Calculated properties

At the DFT-r2SCAN level, Sc5Sn2Sb2 (space group Cmce, No. 64) shows a Sc–Sn nearest-neighbor distance of 2.92 Å and a Sc–Sb nearest-neighbor distance of 2.94 Å.

According to DFT-r2SCAN, K3Tl3PbO8 (space group R-3m) has a density-of-states mass of conduction electrons of 0.36 m_0, a conduction-band effective DOS at 300 K of 5.5e+18 per cm³, an energy of the next conduction band above the lowest one of 2.41 eV, a hole effective mass mp* of 2.7 m_0, a hole DOS effective mass of 5.4 m_0 and a hole effective density of states (Nv) at 300 K of 3.1e+20 per cm³.

At the DFT-r2SCAN level, Ca4CdO5 (space group I4/m, No. 87) shows a Ca–O nearest-neighbor distance of 2.37 Å and a Cd–O nearest-neighbor distance of 2.39 Å.

At the DFT-r2SCAN level, Rh3Ge2 (space group P-3m1, No. 164) shows a Rh 4d partial density of states at the Fermi level per eV per Rh atom of 0.33, a Ge 4s partial density of states at the Fermi level per eV per Ge atom of 0.041 and a Ge 4p partial density of states at the Fermi level per eV per Ge atom of 0.093.